DFT results

Within vdW-DF2, ordered SrSb0.5As2.5 (Cm) is found to have a ΔEf of -0.55 eV per atom. Within PBEsol, ordered Mg0.4Cd0.4Zn0.2Te (R3m) is found to have a ΔEf of -0.55 eV per atom. Ti2ZnSn (P4/mmm) was studied in PBEsol, where its ΔEf equals -0.22 eV per atom. Within r2SCAN, AgPdO2 (Pmmm) is found to have a ΔEf of -0.40 eV per atom. DyRuSi3 (I4mm) was studied in r2SCAN, where its ΔEf equals -0.67 eV per atom. Within HSE06, PtZn3 (P63/mmc) is found to have a ΔEf of -0.45 eV per atom. ordered In0.75Al0.25P0.75Sb0.25 (Pmm2) was studied in r2SCAN, where its ΔEf equals -0.37 eV per atom. Within vdW-DF3-opt1, Pb4ZnS3Se2 (I4mm) is found to have a ΔEf of -0.56 eV per atom.